NaClF6 (space group R-3) was studied in PBEsol (remark: doubtful), where its electron effective mass equals 1.86 m_e.